DFT results

Task: estimate the PBEsol result for B2 TiCo [Pm-3m] (+3% (110) biaxial strain).
Answer: calculated band gap 0.00 eV
As measured, unstrained TiCo (Pm-3m) has a band gap of 0 eV (a metal, no gap).

Q: What does HSEsol+SOC give for ZrNbRuC [P6$_{3}$mc]?
A: The calculated band gap is 0.00 eV.

Q: What does r2SCAN+D3(BJ)-ATM give for Sr2Ca2AsS2Cl [Imm2]?
A: The calculated band gap is 1.46 eV.

Q: What does HSE06 give for GaAlBAs$_{3}$ [P3m1]?
A: The calculated band gap is 1.04 eV.